1. clean Rh(111), surface Rh atom (bonded to H and 9 Rh, and to C of the adsorbate; level with the adsorbate-free surface's top heavy atom; one of 2 alike) beside reacted SiMe3(NHSiMe3) (split into C4H13NSi2 (on Rh) and 2 × CH3 (on Rh)), adsorption density 1.01 nm⁻²: r2SCAN+rVV10 (remark: other products may be lower) bond length Rh-H 1.82 Å, shortest bond length Rh-Rh 2.62 Å, longest bond length Rh-Rh 2.76 Å, bond length Rh-C (to the adsorbate) 2.29 Å